Calculated properties

r2SCAN on r2SCAN+rVV10 geometries predicts that a vacuum-separated HfO2 (011) slab containing 6 cation planes and constructed from the non-centrosymmetric orthorhombic structure (space group Pca2_1) (polar axis c, with 1 × (OH⁻ added on the positive face and H⁺ added on the negative face) per 37 Å² cell) (remark: not checked against measurements) has a surface energy (mean of both faces, relative to the crystal and free H2O at 0 K) of 1.2 J/m2, an energy relative to the bulk monoclinic (P21/c) phase and free H2O at 0 K of 542.9 meV per cation, an energy of the crystal that it was cut from relative to the bulk monoclinic (P21/c) phase of 61.7 meV per cation and an energy change from the bare film (per pair of charges put on the faces, taking up H2O, negative if favorable) of -3.320 eV. r2SCAN+rVV10 with HSE06 band edges predicts that interstitial W in zinc-blende InP (F-43m) (in the growth that favours it most, with chemical potentials relative to the elements of -0.16 eV for W) (remark: a lower state may be missing; an unsure finite-size correction; not checked against measurements) has a formation energy with Fermi level at valence band top (charge +4) of 3.00 eV. PBE0-D3(BJ) predicts that gaseous Nb(NtBu)F3 has a dipole moment of 2.22 D, a HOMO energy of -8.04 eV, a calculated HOMO-LUMO gap of 6.70 eV, a zero-point energy of 349.4 kJ/mol, a standard entropy at 298 K of 451 J/(mol K) and a harmonic wavenumber of the strongest infrared band of 687 cm-1. rev-vdW-DF2//r2SCAN+rVV10 predicts that the etch step *ZrF5 + HCl(g) → *ZrF5-Cl + H (on 1 O) (HCl splitting its H-Cl bond) on fluorinated monoclinic ZrO2(-111), with 18.0 F per nm² (1.33 nm² cell) (remark: not checked against measurements; a lower path may exist; a surface atom is also pulled from its site; the surface is metastable, as it has a lower form) has an activation barrier (from the adsorbed state) of 1.46 eV, a transition-state energy (relative to the separated reactants) of 1.16 eV and an overall barrier (largest rise from any state to a later one) of 1.46 eV.